formula  case  theory  remark  result
Si–N bond cleavage in Si(NH2)2(OH)-N(SiH3)2 (a silicon nitride cluster model) by OH⁻ with N(CH3)4⁺ in aqueous solution  3 further explicit waters, etchant at 1 mol/L, its parts already together, an alternative to the lowest path found, associative path  PBE0-D3(BJ)/SMD//B3LYP-D4  this method missed its lab check; ωB97M-V's Si-N barriers are far below those from measured etch rates  Gibbs free energy of activation ΔG‡ at 25 °C for the greatest climb from the reactants or any previously reached minimum 73.7 kJ mol⁻¹
BF3 adsorbed on bare Ti(0001)  coverage 0.84 per nm², intact  rev-vdW-DF2  the program warned about an electronic state; at best metastable, as a reacted form is lower in r2SCAN+rVV10  shortest bond length between an B atom of the adsorbate and an Ti atom of the surface 2.40 Å
Rh(EtCp)(chd) adsorbed on Rh(211) precovered with 7.9 O per nm²  1.78 nm² cell, chd: 1,3-cyclohexadiene  RPBE//rev-vdW-DF2  the same calculation in rev-vdW-DF2 missed its lab check on clean surfaces; the layer rearranges into a higher form than its reference, and a lower one may exist; an adsorbate's ring lies on the surface, and has nearly left its metal  E_ads (negative if bound) 1.65 eV; coverage-induced change in adsorption energy from the clean surface (positive if weaker) 2.09 eV
CH2C(CH2)NH* dissociation to CH2C(CH2)N* and H* on NiSi(010) with mixed Ni/Si termination (indexed with b < a < c)  -  r2SCAN+rVV10//rev-vdW-DF2  not checked against measurements  reaction energy relative to isolated adsorbed species, without coadsorbate interactions 0.07 eV